{"formula": "FrIr2B2", "sg": "I4/mmm", "xc": "r²SCAN+rVV10", "net magnetic moment [μB per atom]": 0.00}